the aqueous conversion of [In(HO2)2(H2O)5]⁺ (capped octahedral, singlet, ligand bound by 2 O, protonated at O ×2) to [In(HO2)2(H2O)4]⁺ (octahedral, singlet, ligand bound by 2 O, protonated at O ×2), balanced by liquid water; ligand, in any protonation state: peroxide; PBE0-D3(BJ)/SMD//B3LYP-D4 with no outer waters (remark: not checked against measurements); standard Gibbs free energy change at 25 °C: -24.0 kJ mol⁻¹
aqueous conversion of [Mo(OH)4(H2O)2] (distorted octahedral, triplet) to [MoO(OH)2(H2O)2] (square pyramidal, singlet), mass-balanced with liquid-phase water; PBE0-D3(BJ)/SMD//B3LYP-D4 with no outer waters (remark: not checked against measurements); standard Gibbs free energy change at 25 °C: 26.6 kJ mol⁻¹
the aqueous conversion of [In(C2H6O7P2)(OH)(H2O)3] (octahedral, singlet, ligand bound by 2 phosphoryl O, protonated at alcohol O and phosphoryl O ×2) to [In(C2H6O7P2)(OH)(H2O)5] (pentagonal bipyramidal, singlet, ligand bound by 1 phosphoryl O, protonated at alcohol O and phosphoryl O ×2), balanced by liquid water; ligand, in any protonation state: 1-hydroxyethane-1,1-diphosphonate; ωB97M-V/SMD//B3LYP-D4 with 12 explicit outer waters and a learned potential's vibrations (remark: not checked against measurements; unsure by about 10 kJ/mol); standard Gibbs free energy change at 25 °C: 32.0 kJ mol⁻¹
aqueous conversion of [Al(C4H2O4)(H2O)4]⁺ (octahedral, singlet, ligand bound by 2 carboxyl O) to [Al(C4H3O4)(OH)(H2O)4]⁺ (octahedral, singlet, ligand bound by 1 carboxyl O, protonated at carboxyl O), balanced by liquid water; ligand, in any protonation state: maleate; r²SCAN-D4/SMD//B3LYP-D4 with no outer waters (remark: not checked against measurements); standard Gibbs free energy change at 25 °C: 9.1 kJ mol⁻¹
aqueous conversion of [RuOF4(OH)]⁻ (octahedral, singlet) to [RuOF4(OH)]⁻ (octahedral, triplet); PBE0-D3(BJ)/SMD//B3LYP-D4 with no outer waters (remark: not checked against measurements); standard Gibbs free energy change at 25 °C: 0.3 kJ mol⁻¹
aqueous conversion of [In(C3H4N2)(H2O)5]³⁺ (octahedral, singlet, ligand bound by 1 ring N, protonated at ring N) to [In(C3H4N2)(H2O)6]³⁺ (pentagonal bipyramidal, singlet, ligand bound by 1 ring N, protonated at ring N), balanced by liquid water; ligand, in any protonation state: pyrazole; PBE0-D3(BJ)/SMD//B3LYP-D4 with no outer waters (remark: not checked against measurements; a structure keeps a stray imaginary mode); standard Gibbs free energy change at 25 °C: 22.8 kJ mol⁻¹
aqueous conversion of [Fe(C2H8NO)2(OH)2(H2O)2]³⁺ (octahedral, sextet, ligand bound by 2 alcohol OH, protonated at amine N ×2 and coordinated alcohol O ×2) to [Fe(C2H7NO)(C2H8NO)(OH)(H2O)3]³⁺ (octahedral, sextet, ligand bound by 1 alcohol O and 1 alcohol OH, protonated at amine N ×2 and coordinated alcohol O), balanced by liquid water; ligand, in any protonation state: ethanolamine; ωB97M-V/SMD//B3LYP-D4 with no outer waters (remark: not checked against measurements); standard Gibbs free energy change at 25 °C: -1.6 kJ mol⁻¹
aqueous conversion of [InCl3(OH)(H2O)2]⁻ (distorted octahedral, singlet) to [InCl3(OH)(H2O)]⁻ (trigonal bipyramidal, singlet), mass-balanced with liquid-phase water; r²SCAN-D4/SMD//B3LYP-D4 with no outer waters (remark: not checked against measurements); standard Gibbs free energy change at 25 °C: -7.1 kJ mol⁻¹
aqueous conversion of [Ge(HO2)(OH)5]²⁻ (octahedral, singlet, ligand bound by 1 O, protonated at O) to [Ge(O2)(OH)4]²⁻ (trigonal bipyramidal, singlet, ligand bound by 1 O), balanced by liquid water; ligand, in any protonation state: peroxide; ωB97M-V/SMD//B3LYP-D4 with no outer waters (remark: not checked against measurements); standard Gibbs free energy change at 25 °C: 23.3 kJ mol⁻¹
the aqueous conversion of [Ca(NO3)(H2O)6]⁺ (distorted dodecahedral, singlet, ligand bound by 2 O) to [Ca(NO3)(H2O)5]⁺ (pentagonal bipyramidal, singlet, ligand bound by 2 O), balanced by liquid water; ligand, in any protonation state: nitrate; PBE0-D3(BJ)/SMD//B3LYP-D4 with no outer waters (remark: not checked against measurements); standard Gibbs free energy change at 25 °C: -6.5 kJ mol⁻¹
aqueous conversion of [Sn(HPO4)(OH)2]²⁻ (trigonal pyramidal, singlet, ligand bound by 1 phosphoryl O, protonated at phosphoryl O) to [Sn(PO4)(OH)]²⁻ (trigonal pyramidal, singlet, ligand bound by 2 phosphoryl O), balanced by liquid water; ligand, in any protonation state: phosphate; PBE0-D3(BJ)/SMD//B3LYP-D4 with no outer waters (remark: not checked against measurements); standard Gibbs free energy change at 25 °C: 8.1 kJ mol⁻¹
aqueous conversion of [La(C3H2O4)(H2O)8]⁺ (capped square antiprismatic, singlet, ligand bound by 1 carboxyl O) to [La(C3H2O4)(H2O)6]⁺ (square antiprismatic, singlet, ligand bound by 2 carboxyl O), balanced by liquid water; ligand, in any protonation state: malonate; PBE0-D3(BJ)/SMD//B3LYP-D4 with no outer waters (remark: not checked against measurements); standard Gibbs free energy change at 25 °C: -10.6 kJ mol⁻¹
aqueous conversion of [Ga(CH3N5)2(OH)2(H2O)2]⁺ (octahedral, singlet, ligand bound by 2 ring N, protonated at ring N ×2) to [Ga(CH3N5)2(OH)2]⁺ (tetrahedral, singlet, ligand bound by 2 ring N, protonated at ring N ×2), balanced by liquid water; ligand, in any protonation state: 5-aminotetrazolate; PBE0-D3(BJ)/SMD//B3LYP-D4 with no outer waters (remark: not checked against measurements); standard Gibbs free energy change at 25 °C: -13.1 kJ mol⁻¹
aqueous conversion of [Co(CH5N)(H2O)5]²⁺ (octahedral, quartet, ligand bound by 1 amine N) to [Co(CH5N)(H2O)4]²⁺ (trigonal bipyramidal, quartet, ligand bound by 1 amine N), balanced by liquid water; ligand, in any protonation state: methylamine; LC-ωPBE-D3(BJ)/SMD//B3LYP-D4 with no outer waters (remark: not checked against measurements); standard Gibbs free energy change at 25 °C: 16.4 kJ mol⁻¹
aqueous conversion of [Ni(C10H12N2O8)(H2O)]²⁻ (octahedral, triplet, ligand bound by 2 amine N and 3 carboxyl O) to [Ni(C10H12N2O8)]²⁻ (octahedral, triplet, ligand bound by 2 amine N and 4 carboxyl O), balanced by liquid water; ligand, in any protonation state: ethylenediaminetetraacetate; PBE0-D3(BJ)/SMD//B3LYP-D4 with no outer waters (remark: not checked against measurements; a species may have a lower form); standard Gibbs free energy change at 25 °C: -12.9 kJ mol⁻¹
aqueous conversion of [Zn(C3H4N2)(OH)(H2O)3]⁺ (trigonal bipyramidal, singlet, ligand bound by 1 ring N, protonated at ring N) to [Zn(C3H3N2)(H2O)5]⁺ (octahedral, singlet, ligand bound by 1 ring N), balanced by liquid water; ligand, in any protonation state: imidazole; ωB97M-V/SMD//B3LYP-D4 with no outer waters (remark: not checked against measurements); standard Gibbs free energy change at 25 °C: 19.0 kJ mol⁻¹
aqueous conversion of [Cu(C2H6O7P2)(H2O)]⁻ (distorted T-shaped, singlet, ligand bound by 2 phosphoryl O, protonated at alcohol O and phosphoryl O ×2) to [Cu(C2H6O7P2)(H2O)2]⁻ (tetrahedral, singlet, ligand bound by 2 phosphoryl O, protonated at alcohol O and phosphoryl O ×2), balanced by liquid water; ligand, in any protonation state: 1-hydroxyethane-1,1-diphosphonate; PBE0-D3(BJ)/SMD//B3LYP-D4 with no outer waters (remark: not checked against measurements); standard Gibbs free energy change at 25 °C: 6.6 kJ mol⁻¹
the aqueous conversion of [Cu(CH3S)(H2O)2] (distorted T-shaped, singlet, ligand bound by 1 thiol S) to [Cu(CH3S)(H2O)] (linear, singlet, ligand bound by 1 thiol S), balanced by liquid water; ligand, in any protonation state: methanethiolate; r²SCAN-D4/SMD//B3LYP-D4 with no outer waters (remark: not checked against measurements); standard Gibbs free energy change at 25 °C: -3.7 kJ mol⁻¹
conversion of singlet octahedral [SnCl₂(OH)₃(H₂O)]⁻ to singlet trigonal bipyramidal [SnCl₂(OH)₃]⁻ in aqueous solution, mass-balanced with liquid-phase water; ωB97M-V/SMD//B3LYP-D4 with no outer waters (remark: not checked against measurements); standard Gibbs free energy change at 25 °C: -0.9 kJ mol⁻¹
aqueous conversion of [Y(HO2)2(OH)(H2O)3] (distorted dodecahedral, singlet, ligand bound by 2 O and 2 OH, protonated at coordinated O ×2) to [Y(HO2)2(OH)(H2O)5] (capped square antiprismatic, singlet, ligand bound by 2 O and 1 OH, protonated at O and coordinated O), balanced by liquid water; ligand, in any protonation state: peroxide; r²SCAN-D4/SMD//B3LYP-D4 with no outer waters (remark: not checked against measurements); standard Gibbs free energy change at 25 °C: 15.1 kJ mol⁻¹
aqueous conversion of [In(C4H3O4)(OH)(H2O)4]⁺ (octahedral, singlet, ligand bound by 1 carboxyl O, protonated at carboxyl O) to [In(C4H3O4)(OH)(H2O)5]⁺ (pentagonal bipyramidal, singlet, ligand bound by 1 carboxyl O, protonated at carboxyl O), balanced by liquid water; ligand, in any protonation state: maleate; LC-ωPBE-D3(BJ)/SMD//B3LYP-D4 with no outer waters (remark: not checked against measurements); standard Gibbs free energy change at 25 °C: 20.0 kJ mol⁻¹
aqueous conversion of [In(C3H11N2)(OH)(H2O)4]³⁺ (octahedral, singlet, ligand bound by 1 amine N, protonated at amine N) to [In(C3H10N2)(H2O)4]³⁺ (octahedral, singlet, ligand bound by 2 amine N), balanced by liquid water; ligand, in any protonation state: 1,3-diaminopropane; ωB97M-V/SMD//B3LYP-D4 with 12 explicit outer waters and a learned potential's vibrations (remark: not checked against measurements; unsure by about 10 kJ/mol); standard Gibbs free energy change at 25 °C: 6.0 kJ mol⁻¹
the aqueous conversion of [La(SO4)(H2O)7]⁺ (capped square antiprismatic, singlet, ligand bound by 2 sulfuryl O) to [La(SO4)(H2O)7]⁺ (square antiprismatic, singlet, ligand bound by 1 sulfuryl O), ligand, in any protonation state: sulfate; r²SCAN-D4/SMD//B3LYP-D4 with no outer waters (remark: not checked against measurements); standard Gibbs free energy change at 25 °C: 9.2 kJ mol⁻¹
aqueous conversion of [VO(O2)(OH)(H2O)3] (distorted pentagonal bipyramidal, singlet, ligand bound by 2 O) to [VO(O2)(OH)(H2O)2] (trigonal prismatic, singlet, ligand bound by 2 O), balanced by liquid water; ligand, in any protonation state: peroxide; PBE0-D3(BJ)/SMD//B3LYP-D4 with no outer waters (remark: not checked against measurements); standard Gibbs free energy change at 25 °C: -26.9 kJ mol⁻¹